crystal	case	theory	remark	result
elementary step SiH3Cl(ads) → SiH2Cl(ads) + H(ads) on NiSi(111) terminated by both Ni and Si, at a 1-dimethylamino-2-propoxide precoverage of 1.9 nm⁻²	1.54 nm² cell, dmap: 1-dimethylamino-2-propoxide	RPBE//rev-vdW-DF2	the layer rearranges into a lower form than its reference; the layer has a lower arrangement that the search missed	reverse activation energy relative to the separately adsorbed products 1.27 eV
the reaction H2O* + F* → HF* + OH* on Rh(111) precovered with 11.9 F per nm²	1.01 nm² cell	RPBE//rev-vdW-DF2	an adsorbed state may be short-lived; the barrier may be too low, as DFT didn't follow the whole path	reverse activation energy relative to the separately adsorbed products 1.34 eV
the reaction CH3CH2OH* → CH2CH2OH* + H* on Ru(0001) precovered with 1.9 (MeCp) per nm²	1.59 nm² cell	RPBE//rev-vdW-DF2	-	reverse activation energy relative to the separately adsorbed products 1.04 eV
the reaction SiH2Cl2* → SiHCl2* + H* on Ru/Si-terminated CsCl-type RuSi(110) precovered with 6.2 CO per nm²	0.97 nm² cell	RPBE//rev-vdW-DF2	-	reverse activation energy relative to the separately adsorbed products 0.94 eV; energy of the activated complex relative to the reactant in the gas phase 0.98 eV; ΔEa,app (covered − clean), with gas-phase reference states 1.44 eV
CH3OH* → CH3* + OH* on CO-precovered Mo(110) (12.5 CO/nm²)	lateral cell area: 1.12 nm²	RPBE//rev-vdW-DF2	-	reverse activation energy relative to the separately adsorbed products 1.41 eV; energy of the activated complex relative to the reactant in the gas phase 2.53 eV; ΔEa,app (covered − clean), with gas-phase reference states 1.55 eV
reaction CO2* → CO* + O* on Si-terminated tetragonal MoSi2(112) precovered with 9.7 CO per nm²	lateral cell area: 1.24 nm²	optB88-vdW//rev-vdW-DF2	the same calculation in rev-vdW-DF2 missed its lab check on clean surfaces' barriers; the surface itself rearranges; the layer rearranges into a lower form than its reference; an adsorbed state may be short-lived; the layer has a lower arrangement that the search missed; the layer rearranges into a higher form than its reference, and a lower one may exist; may include a further rebuilding of the surface; the products may have a lower form, or attract; the top lies below the separated reactants or products	reverse activation energy relative to the separately adsorbed products -0.34 eV
CoSi2(111) surface reaction CoH(PF3)4* → Co(PF3)4* + H* (Si-terminated slab, 6.1 at./nm² of preadsorbed Si)	lateral cell area: 1.49 nm²	optB88-vdW//rev-vdW-DF2	the same calculation in rev-vdW-DF2 missed its lab check on clean surfaces' barriers; the surface itself rearranges; the barrier may be too low, as DFT didn't follow the whole path	reverse activation energy relative to the separately adsorbed products 1.40 eV
reaction CH* → C* + H* on Ni-terminated δ-Ni2Si(100) (axes b < a < c) precovered with 13.4 Si per nm²	lateral cell area: 1.05 nm²	r2SCAN+rVV10//rev-vdW-DF2	the same calculation in rev-vdW-DF2 missed its lab check on clean surfaces' barriers; the surface itself rearranges	reverse activation energy relative to the separately adsorbed products 1.64 eV
H2_ads → 2 H_ads on WSi2(112) (tetragonal, Si-terminated, H precoverage 9.6 nm⁻²)	lateral cell area: 1.24 nm²	rev-vdW-DF2	this method missed its lab check on clean surfaces' barriers; the layer rearranges into a higher form than its reference, and a lower one may exist	reverse activation energy relative to the separately adsorbed products 1.27 eV